{"compound": "orthorhombic YFO", "space_group": "Pnma", "system": "(001) surface, 10.3 Å film", "method": "r²SCAN", "largest spin moment on one atom [μB]": 4.054}
{"compound": "TiCrAlC", "space_group": "P-6m2", "system": "neutral C vacancy, 32-atom cell", "method": "r²SCAN", "remark": "doubtful", "largest spin moment on one atom [μB]": 1.946}
{"compound": "ScBi2S4Br", "space_group": "C2/m", "system": "neutral Bi-site vacancy, 48-atom cell", "method": "LDA", "remark": "doubtful: differences from other cells or methods may come from unequal k-meshes, smearings or other settings", "largest spin moment on one atom [μB]": 0.203}
{"compound": "Cs3MnF7", "space_group": "P4/mbm", "method": "GGA-PBEsol", "largest spin moment on one atom [μB]": 2.488}